Simulation summary

Calculations on MgZn₇O₈ [F4̄3m, #216] with r2SCAN yield a K0 of 146 GPa. Calculations on Bi₄Se₃S₃ [Pmc2₁, #26] with Boltzmann equation in r²SCAN+rVV10 yield a fractional contribution of intermode tunnelling to κph at T = 300 K from the phonon Boltzmann equation in r2SCAN of 18.35 %, a mean fractional phonon linewidth at T = 300 K from r²SCAN Boltzmann transport calculations of 4.02 % and an isotropic average of the lattice thermal conductivity tensor at 300 K (Boltzmann transport, r2SCAN meta-GGA) of 0.99 W m⁻¹ K⁻¹. With r2SCAN, we obtain for BeB₁₁C₃ [Cm, #8] a crystallographic density Dx of 2.56 g/cm^3, a decomposition energy (negative if stable) of 61 meV per atom and a cohesive energy per atom of 6.41 eV atom⁻¹. Calculations on half-Heusler NbCoSb [F-43m] with r2SCAN yield a crystallographic density Dx of 8.64 g/cm^3, a decomposition energy (negative if stable) of 159 meV per atom, a cohesive energy per atom of 4.76 eV atom⁻¹ and a total DOS at the Fermi energy of 1.14 per eV per atom. Measurements on it find a density of 8.866 g/cm³ (half-Heusler, polycrystal, from lattice constant, hot pressed at 1100 C, X-ray density). Calculations on HfAl3C3 [P63/mmc] with r2SCAN yield a shear modulus G of 156 GPa and a Young's modulus of 370 GPa. Calculations on ScIn₅Se₃S₆ [P6₃cm, #185] (carriers: electrons) with HSE06 with spin-orbit coupling where it matters, at 300 K yield an electron density-of-states effective mass (HSE06) of 1.47 mₑ. With G₀W₀@r²SCAN, we obtain for SrIn₂AsP [Pnma, #62] a hole complexity factor (G0W0) of 2.1, a minimum directional hole effective mass (G₀W₀) of 0.07 mₑ, a G₀W₀ quasiparticle hole mass in the direction of largest mass of 0.61 mₑ, an assured hole Fermi-surface complexity factor Nv*K* at the G₀W₀ level of 2.1 and an assured G0W0 hole DOS effective mass of 0.27 mₑ. Calculations on Al₄Ti₃SnTa₂Nb₂O₂₄ [Pm, #6] with r2SCAN yield a heat of formation of -3.06 eV atom⁻¹.